Calculated properties

- tetragonal GeLi₂MoN₄ (I4̄): PET-OMAD-S (machine-learned potential) average volume per atom 11.8 A^3/atom
- trigonal GeSi₂ (P3̄m1), pressurized to 1.5 GPa: r²SCAN average volume per atom 20.5 A^3/atom
- orthorhombic strontium lead selenide SrPb₄Se₅ (Immm): GAM computed energy band gap 1.18 eV
- rhombohedral Pb₂S₃Se₂Zn₃ (R3m): HSE computed energy band gap 1.21 eV
- orthorhombic AsGa₅N₃P (Imm2): HLE17 electronic density of states near the Fermi level (within about 0.2 eV) 0.055 states/eV per atom
- AlB3P2Bi2 (Cmm2): r²SCAN (remark: without LO-TO splitting) highest phonon wavenumber at q = 0 (without LO–TO splitting) 705 cm^-1
- orthorhombic bismuth niobium oxide BiNbO₄ (Cmc2₁), (001) biaxial strain, ε = -1%: r²SCAN largest Bi–ligand distance in the first coordination shell 2.741 Å, lattice strain Δd/d_0 of the (001) planes 0.819 %
- tetragonal zirconium titanium antimonide Zr₂TiSb (P4/mmm): GGA-PBEsol ρ_0λ averaged over transport directions 10.12 10⁻¹⁶ Ω m², product of resistivity and electron mean free path in the ab plane 10.13 10⁻¹⁶ Ω m², ρ × λ parallel to the c axis 10.09 10⁻¹⁶ Ω m², ν (Hill average) 0.343
- trigonal CsGaHSb (P3m1): GGA-PBEsol elastic-constant Debye temperature T_D 203.3 K
- gupeiite (Fe₃Si), -2.4% [001] uniaxial strain: HISS electronic density of states near the Fermi level (within about 0.2 eV) 0.230 states/eV per atom, spin polarization ratio near the Fermi energy -6.84 %, largest atomic spin magnetic moment 2.986 Bohr magnetons [expt.: unstrained Fe3Si (DO3, Fm-3m): ordered moment 2.2 μB (for Fe, B site)]
- Zn2TiO4 (Pbam): DSH computed energy band gap 4.92 eV [expt.: Zn2TiO4 (cubic inverse spinel, Fd-3m): optical gap 3.56 eV (direct Tauc plot, phase assigned within multiphase powder, diffuse reflectance Tauc plot)]
- tetragonal ordered Sc₀.₈In₀.₂N (I4/m): r²SCAN (remark: without LO-TO splitting) highest phonon wavenumber at q = 0 (without LO–TO splitting) 560 cm^-1
- BaSrHf3Se8 (Cm), on the lattice of BaSrHf3S8: MACE-MPA-0 (machine-learned potential) minimum optical phonon frequency ω_min at the Γ point (imaginary modes negative) 39.21 cm^-1
- tetragonal Al₂GeS (I4̄2d): r²SCAN m_e* 0.32 m_e
- rhombohedral Al₈As₆PSb (R3m): GGA-PBEsol minimum optical phonon frequency ω_min at the Γ point (imaginary modes negative) 33.66 cm^-1
- monoclinic barium phosphide BaP (C2/m): PET-OMAD-S (machine-learned potential) average volume per atom 29.7 A^3/atom
- monoclinic SSeSn (Cc): MS1 heat of formation -0.33 eV per atom
- tetragonal La-Sc-Ag compound La₂ScAg₃ (P4/mmm): GGA-PBEsol bulk elastic modulus 64 GPa
- tetragonal indium sulfide InS (I4/mmm): HSE06+D3(BJ) computed energy band gap 0.61 eV [expt.: InS (orthorhombic, Pnnm): band gap 1.9 eV]
- orthorhombic Br₃ClHgNa₂ (Amm2): r²SCAN (remark: doubtful) m_h* (harmonic average over directions) 1.457 m_e
- rhombohedral Mg-In-Cu-Ag compound MgInCu₃Ag (R3m): GGA-PBEsol bulk elastic modulus 107 GPa
- wurtzite CdO (P6₃mc), +1% [11̄00] uniaxial strain: HSE computed minimum direct band gap 0.874 eV [expt.: unstrained CdO (rocksalt, Fm-3m): smallest direct gap 2.3 eV (optical band gap)]
- cubic magnesium titanium oxide Mg₆TiO₈ (Fm3̄m), -1.5% [001] uniaxial strain: rigid-ion Morse (force field) average volume per atom 10.3 A^3/atom
- hexagonal Y-Ag-Al compound YAg₂Al (P6₃/mmc): LAK electronic density of states near the Fermi level (within about 0.2 eV) 0.522 states/eV per atom
- Mg2LaZn2 (I4/mmm), -3% biaxial strain in the (110) plane, other dimensions held: r2SCAN+SOC electronic density of states near the Fermi level (within about 0.2 eV) 0.796 states/eV per atom, E_strained − E_unstrained 17.51 meV atom⁻¹, mean in-plane stress σ_∥ (positive = tensile) -4.316 GPa
- orthorhombic Ta-Nb-Mo compound TaNb₂Mo₃ (Amm2): HSE computed energy band gap 0.00 eV
- Ti5Pd (Cmmm), +3% uniaxial strain along [100], other dimensions held: LDA electronic density of states near the Fermi level (within about 0.2 eV) 1.563 states/eV per atom
- monoclinic cadmium tin oxide CdSnO₃ (P2₁/m): GGA-PBEsol m_e* 0.19 m_e
- tetragonal Al₆N₈SiZn (P4̄2m): PET-MAD-S 1.6 (machine-learned potential) heat of formation -1.43 eV per atom
- trigonal Cd₃MgSeTe₃ (P3m1): LDA m_h* (harmonic average over directions) 0.227 m_e
- monoclinic CaGeIn₂Si (C2/m): rev-vdW-DF2 electronic density of states near the Fermi level (within about 0.4 eV) 0.175 states/eV per atom
- orthorhombic BrCl (Cmcm), +1% biaxial strain parallel to (100), zero out-of-plane strain: PBEsol+D4 (remark: doubtful: it relaxed to a cell whose proportions differ from the given one's by over 8%) computed minimum direct band gap 1.794 eV